MoNb<sub>4</sub>N<sub>5</sub> (Amm2, no. 38) by MACE-MPA-0 (machine-learned potential) => E<sub>f</sub> -0.9 eV/atom
ordered Zn<sub>0.5</sub>Hg<sub>0.5</sub>Se (P3m1, no. 156) by SevenNet-l3i5+D3(BJ) (machine-learned potential) => E<sub>f</sub> -0.4 eV/atom
CuAuBa<sub>2</sub> (R3m, no. 160) by PET-OMAD-S (machine-learned potential) => E<sub>f</sub> -0.3 eV/atom
AgGeBi (P3m1, no. 156) by RPA@r²SCAN (remark: doubtful: it includes the strain energy of another functional's geometry) => E<sub>f</sub> 0.3 eV/atom
Co<sub>2</sub>YSiAs (I4mm, no. 107) by r²SCAN => E<sub>f</sub> -0.8 eV/atom
La2Ti4Pd3Rh (Amm2) by TPSS (remark: doubtful: it includes the strain energy of another functional's geometry) => E<sub>f</sub> -0.4 eV/atom
Ti4S7O (P1) by DFT-LDA (remark: doubtful: it includes the strain energy of another functional's geometry) => E<sub>f</sub> -1.5 eV/atom
ordered Hg<sub>0.25</sub>Zn<sub>0.75</sub>S<sub>0.5</sub>Te<sub>0.5</sub> (R3m, no. 160) by r²SCAN => E<sub>f</sub> -0.6 eV/atom